{"formula": "MnCo4ZnGe2", "sg": "P4/mmm, No. 123", "xc": "r2SCAN", "remark": "the magnetic order is undecided", "largest atom-resolved magnetic moment [μ_B]": 3.21, "saturation magnetic polarisation J_s [T]": 0.80, "absolute DOS spin polarization at E_F [%]": 3, "energy change from FM to the most stable non-FM ordering [meV per magnetic atom]": 0.0}